Simulation summary

Within MACE-MPA-0+D3(BJ) (machine-learned potential), LiCuBi2O2S2 [P-4m2, tetragonal] (remark: without LO-TO splitting) is found to have a top zone-centre optical mode of 437 cm⁻¹. Within HSE06+D3(BJ), C48H20Cl4 [P-1, triclinic] (at 2 GPa) (remark: doubtful: the cell isn't fully relaxed; without LO-TO splitting) is found to have a top zone-centre optical mode of 3322 cm⁻¹. Within GGA-PBEsol, RbBrF2 [R-3m, rhombohedral] (remark: without LO-TO splitting) is found to have a top zone-centre optical mode of 460 cm⁻¹. CrRh6Ru [P4/mmm, tetragonal] was studied in GGA-PBEsol (remark: without LO-TO splitting), where its top zone-centre optical mode equals 247 cm⁻¹. HfRh4Cu2Si [P4/mmm, tetragonal] was studied in HSE (remark: without LO-TO splitting), where its top zone-centre optical mode equals 285 cm⁻¹. BaAg2Ga3 [P6/mmm, hexagonal] was studied in SevenNet-l3i5 (machine-learned potential) (remark: without LO-TO splitting), where its top zone-centre optical mode equals 137 cm⁻¹. NaHgF3 [R3c, rhombohedral] was studied in DFT-LDA (remark: doubtful: it relaxed to a cell whose proportions differ from the given one's by over 8%; without LO-TO splitting), where its top zone-centre optical mode equals 442 cm⁻¹. Within MACE-MPA-0 (machine-learned potential), BaGaP2O8 [C2/m, monoclinic] (remark: without LO-TO splitting) is found to have a top zone-centre optical mode of 957 cm⁻¹. Within MACE-MPA-0 (machine-learned potential), MgTiS3 [C2/c] (remark: without LO-TO splitting) is found to have a top zone-centre optical mode of 432 cm⁻¹. Within MACE-MPA-0 (machine-learned potential), Ag2GaBiGeO6 [C2, monoclinic] (remark: without LO-TO splitting) is found to have a top zone-centre optical mode of 607 cm⁻¹. GaIn4P2As3 [R3m] was studied in PET-OMat-S (machine-learned potential) (remark: without LO-TO splitting), where its top zone-centre optical mode equals 329 cm⁻¹. Pb2ZrTiO6 [P4/mmm] was studied in GGA-PBEsol (remark: without LO-TO splitting), where its top zone-centre optical mode equals 741 cm⁻¹. Within GGA-PBEsol, AgCo5Al6 [Cmmm, orthorhombic] (remark: without LO-TO splitting) is found to have a top zone-centre optical mode of 390 cm⁻¹. Within PET-OMat-S (machine-learned potential), Mn8V3CrIr4 [Pm-3m] (remark: without LO-TO splitting) is found to have a top zone-centre optical mode of 261 cm⁻¹. Within PET-OMat-S (machine-learned potential), Y3Ni3Mg2N2 [R-3m] (remark: without LO-TO splitting) is found to have a top zone-centre optical mode of 544 cm⁻¹. Within PET-OMat-S (machine-learned potential), TiTa2Mo [Immm, orthorhombic] (remark: without LO-TO splitting) is found to have a top zone-centre optical mode of 208 cm⁻¹. Within PET-OMat-S+D3(BJ) (machine-learned potential), C2H8N4O3 [P21/c, monoclinic] (at 1.5 GPa) (remark: without LO-TO splitting) is found to have a top zone-centre optical mode of 3444 cm⁻¹. Within MACE-MPA-0 (machine-learned potential), Pt3AgCu2Al2 [Pmmm, orthorhombic] (remark: without LO-TO splitting) is found to have a top zone-centre optical mode of 302 cm⁻¹. Within EAM (force field), Pt2Cu3Au3 [Pm, monoclinic] (Pm order with 43% unlike pairs) (remark: without LO-TO splitting) is found to have a top zone-centre optical mode of 201 cm⁻¹. Zn2HgS2Te [Cm, monoclinic] was studied in GGA-PBEsol (remark: without LO-TO splitting), where its top zone-centre optical mode equals 315 cm⁻¹. Mo3Ir2 [P4/mmm, tetragonal] was studied in PET-OMAD-S (machine-learned potential) (remark: without LO-TO splitting), where its top zone-centre optical mode equals 260 cm⁻¹. Ta2Nb3Pt [Cmmm, orthorhombic] was studied in MACE-MPA-0 (machine-learned potential) (remark: without LO-TO splitting), where its top zone-centre optical mode equals 189 cm⁻¹. CoAgSb6 [R-3] was studied in HSE (remark: without LO-TO splitting), where its top zone-centre optical mode equals 227 cm⁻¹. Ti2Ru4Ni2B [I4/mmm, tetragonal] was studied in r²SCAN (remark: without LO-TO splitting), where its top zone-centre optical mode equals 693 cm⁻¹. Within PET-OMat-S (machine-learned potential), PbMn5S6 [P3m1, trigonal] (remark: without LO-TO splitting) is found to have a top zone-centre optical mode of 296 cm⁻¹. Within GGA-PBEsol, Rh4CoAl5 [P4/mmm, tetragonal] (remark: without LO-TO splitting) is found to have a top zone-centre optical mode of 421 cm⁻¹. YCrCo6 [P4/mmm] was studied in GGA-PBEsol (remark: doubtful; without LO-TO splitting), where its top zone-centre optical mode equals 275 cm⁻¹. Pb3Sn2MgS6 [C2/m, monoclinic] was studied in r²SCAN (remark: without LO-TO splitting), where its top zone-centre optical mode equals 311 cm⁻¹. Within r²SCAN, NbMoCo [I4mm] (remark: without LO-TO splitting) is found to have a top zone-centre optical mode of 258 cm⁻¹. Within MACE-MPA-0 (machine-learned potential), FeCoNi4 [C2/m, monoclinic] (remark: without LO-TO splitting) is found to have a top zone-centre optical mode of 248 cm⁻¹. Within SOGGA, CaPt2GaPb [P4/nmm] (remark: without LO-TO splitting) is found to have a top zone-centre optical mode of 209 cm⁻¹. C6H8N2 [P21/c] (at 1.5 GPa) was studied in PET-MAD-S 1.6+D3(BJ) (machine-learned potential) (remark: without LO-TO splitting), where its top zone-centre optical mode equals 3155 cm⁻¹.